Computed values

crystal	space group	case	method	remark	result
Cu$_{2}$TeI$_{5}$Br	#1	-	HSE06+D3(BJ)	-	volume 31.9 Å³/atom
Ti$_{3}$Mo$_{2}$WGe$_{2}$Si	#38	-	TPSS	-	energy of formation -0.52 eV/atom
VRu$_{2}$Zn	#123	-	PBEsol	-	resistivity times mean free path, ρλ (mean over directions) 9.249 10⁻¹⁶ Ω m²; resistivity times mean free path, ρλ (in the basal plane) 7.870 10⁻¹⁶ Ω m²; resistivity times mean free path, ρλ (along c) 14.24 10⁻¹⁶ Ω m²; Poisson's ratio (Hill average) 0.332; longitudinal speed of sound in a polycrystal 6.025 km/s; transverse speed of sound in a polycrystal 3.022 km/s
SrMgTl2Cl6	R-3	-	PBEsol	-	mean electron mass 0.63 m_e
Pd$_{4}$Te	#114	-	r2SCAN	-	volume 17.2 Å³/atom
RhPt2Cu	Pmmm	-	LDA	-	density of states within about 0.2 eV of the Fermi level 1.282 states/eV per atom; mean Fermi velocity 2.652 10⁵ m/s
CsAlC$_{2}$O$_{6}$	#148	-	mBJ	doubtful	hole mass (harmonic mean over directions) 6.512 m_e
HfRuRhGa	#216	-	r2SCAN	-	energy of formation -0.88 eV/atom
SnPt$_{2}$Se$_{6}$	#164	+1.5% biaxial strain in the (0001) plane	LDA	-	density of states within about 0.2 eV of the Fermi level 0.154 states/eV per atom
Ca$_{4}$Cu$_{3}$AuGa$_{2}$	#8	-	r2SCAN	-	shortest distance from Au to its first shell of neighbours 2.661 Å; longest distance from Au to its first shell of neighbours 3.107 Å
MgGeN$_{2}$	#166	+1% uniaxial strain along [11-20]	PBEsol	doubtful	mean lattice thermal conductivity at 300 K 16.88 W/(m K); lattice thermal conductivity along the c axis at 300 K 14.04 W/(m K)
NdTeSe$_{2}$O	#129	-	N12	-	volume 22.6 Å³/atom